First-principles data

Formula, System, Theory, Remark, Result
amorphous SiO2 with a surface concentration of 1.4 free –OH sites/nm², "etch step (*O)3Si(OH) + HF(g) + NH3(g) → (*O)3SiF + H2O(g) + NH3(g) (HF replacing OH, with NH3 as the proton's relay), at the Si that starts bonded to O at 1.62, O at 1.63, O at 1.65 and O at 1.66 Å, whose 1.62 Å bond breaks, 1.45 nm² cell", HSE06-D3(BJ)//r2SCAN+rVV10 with a ωB97M-V cluster correction, "not checked against measurements; one patch of a glass that a learned potential made; one site of one small amorphous model; the surface is metastable, as it has a lower form", combined adsorption energy E_ads of both molecules in the pre-reaction complex (negative if favourable) -1.34 eV; reaction energy from separated reactants to separated products -0.38 eV; ΔE_rxn from isolated reactants to adsorbed products (before desorption) -0.84 eV; desorption energy E_des of both gas-phase products 0.47 eV
β-Si3N4(0001) with 6.0 Cl and 6.0 NH per nm², "etch step (*N)2(*NH)SiCl + HF(g) + HF(g) → (*N)(*NH)SiClF + *NH + HF(g) (HF breaking the Si-N back bond (to *N), with a second HF as the proton's relay), 1.50 nm² cell", RPBE//r2SCAN+rVV10, not checked against measurements, combined adsorption energy E_ads of both molecules in the pre-reaction complex (negative if favourable) -0.14 eV; reaction energy from separated reactants to separated products 0.63 eV; ΔE on going from isolated reactants to isolated products at the preferred site among those tested 0.28 eV; ΔE_rxn from isolated reactants to adsorbed products (before desorption) 0.57 eV